Calculated properties

| compound | space group | system | method | remark | result |
|---|---|---|---|---|---|
| RbIBr6 | P-1 | - | LAK | doubtful: it includes the strain energy of another functional's geometry | formation energy from the elements -0.78 eV per atom |
| Cu3Au-type Cu3Pt | - | - | DFT (PBEsol) | - | volume per atom 12.3 Å3/atom |
| SnPb4Se2Te3 | Imm2 | +1.5% biaxial strain in the (010) plane | WC | - | effective mass of electrons 0.14 m_0 |
| AuPd2Sr4 | R-3m | - | PET-OMAD-S (machine-learned potential) | - | VRH shear modulus G 16.48 GPa; modulus of elasticity (Hill average) 42.73 GPa; C11 55.99 GPa; C12 24.73 GPa; C13 24.95 GPa; C33 53.05 GPa |